First-principles data

| crystal | case | functional | remark | result |
|---|---|---|---|---|
| gas-phase reaction CrO2(OiPr)2 → CrO2H(OiPr) + Me2CO | - | transition-state theory on ωB97M(2)//PBE0-D3(BJ) | not checked against measurements | log10 of the high-pressure rate constant in s⁻¹ (200 °C) -6.6; log10 of the high-pressure rate constant in s⁻¹ (300 °C) -3.0; log10 of the high-pressure rate constant in s⁻¹ (400 °C) -0.5 |
| reactant complex for gas-phase oxidative addition of SiH₂Cl₂ to PtCl₂(CO) to give Pt(SiH₂Cl)Cl₃(CO) | spin multiplicity 1 | PW6B95-D3(BJ)//ωB97X-D3(BJ) | not checked against measurements | enthalpy at 298 K relative to the separated reactants -83.6 kJ/mol |
| the gas-phase reaction SiI3N(CH3)2 → SiI3NCH3 + CH3 | - | a collision-limit estimate on PBE0-D3(BJ) with Lindemann falloff | not checked against measurements; a structure keeps a stray imaginary mode | log10 of an upper bound on the rate constant in s⁻¹ (300 °C, in 100 Pa of N2) -12.2 |
| non-crystalline Al₂O₃ with 7.2 surface OH groups per square nanometer | reaction Mo(cht)(CO)3 → Mo(cht)(CO)2* + CO (Mo(cht)(CO)3 = tricarbonyl(cycloheptatriene)molybdenum) at a full inhibitor layer of aniline (bound by aniline + OH* → C6H6N* + H2O; 4.5 per nm²), less one molecule per cell,, supercell area 1.11 nm², p_gas = 10 Pa | transition-state theory on optB88-vdW//r2SCAN+rVV10 | not checked against measurements; from a constrained structure, not a true saddle; one patch of a glass that a learned potential made; the slab has a lower form; with estimated vibrations | log10 of the rate constant of the reaction from the adsorbed state in s⁻¹ (250 °C) -34.1 |
| chlorine substituting for oxygen in amorphous indium gallium zinc oxide (In:Ga:Zn = 1:3:2) | oxygen position formerly bound to gallium (1.85 Å) and indium (2.09, 2.09 Å), electron chemical potential at the CBM, atomic references ½Cl₂ and ½O₂ | r2SCAN meta-GGA | a learned potential made the glass; not checked against measurements; one site in one model | formation energy (charge +1) 2.33 eV |
| SiH₄_ads → SiH₃_ads + H_ads on silicon-terminated NiSi₂(111) | - | rev-vdW-DF2 | not checked against measurements | reaction energy (each species adsorbed separately) -0.73 eV |
| non-crystalline InGaZnO₄ bearing 6.9 surface OH groups per nm² | reaction O-InMe(dmp)* + H2O → O-In(OH)(dmp)* + CH4 (co-reactant's ligand exchange; following O-H* + InMe2(dmp) → O-InMe(dmp)* + CH4; the grafted In is bonded to two O of the surface; dmp = 3-dimethylaminopropyl), 1.16 nm² supercell | transition-state theory on r2SCAN+rVV10 | this method missed its lab check on barriers; one patch of a glass that a learned potential made; the barrier may be largely the molecule's release from another site | log10 of the rate of crossing the barrier in s⁻¹ (from the gas at 1 Torr, per free site, 200 °C) -3.2; log10 of the rate of crossing the barrier in s⁻¹ (from the gas at 1 Torr, per free site, 300 °C) -2.2; log10 of the rate of crossing the barrier in s⁻¹ (from the gas at 1 Torr, per free site, 400 °C) -1.5; log10 of the rate constant of crossing the barrier in s⁻¹ (from the adsorbed state, 100 °C) -5.2; log10 of the rate constant of crossing the barrier in s⁻¹ (from the adsorbed state, 200 °C) -1.2; log10 of the rate constant of crossing the barrier in s⁻¹ (from the adsorbed state, 300 °C) 1.4 |
| planar-constrained hexagonal h-AlN with 16.7% of the cations replaced by Y | epitaxially strained to the (0001) plane of the wurtzite phase at +2% biaxial strain, single Al₄₀Y₈N₄₈ SQS | r2SCAN meta-GGA | not checked against measurements | lattice constant a 3.293 Å; lattice constant c 4.554 Å |